{"formula": "Al-for-Si substitution at the (101) twin boundary of MnP-structure NiSi", "case": "boundary loaded with 0.99 solute atoms per nm²", "xc": "RPBE", "remark": "not checked against measurements; a lower structure may exist", "segregation energy from the same sort of site in bulk NiSi (negative if bound) (most stable site) [eV]": -0.13}